La3Pt2Sn3 (Cmcm, orthorhombic)
functional: DFT-r2SCAN
magnetic moment per atom: 0.08 μ_B/atom

URuPtGaSi (P4/nmm)
functional: DFT-r2SCAN
magnetic moment per atom: 0.00 μ_B/atom

pyrochlore Mn2Sb2O7
functional: r2SCAN+U
magnetic moment per atom: 0.00 μ_B/atom

K2Lu2MnO5 (P3m1, trigonal)
functional: DFT-r2SCAN
magnetic moment per atom: 0.00 μ_B/atom